{"compound": "CrFeIr", "space_group": "P-6m2, #187", "method": "r2SCAN", "maximum spin moment within an atomic sphere [μB]": 2.84}